At the MACE-MPA-0 (machine-learned potential) level, monoclinic Hf4N4VZr (space group Cm, no. 8) (remark: without LO-TO splitting) shows a highest phonon wavenumber at q = 0 (without LO–TO splitting) of 582 cm⁻¹.
According to MACE-MPA-0 (machine-learned potential), Co3Au7 (space group C2/m) (remark: without LO-TO splitting) has a highest phonon wavenumber at q = 0 (without LO–TO splitting) of 172 cm⁻¹.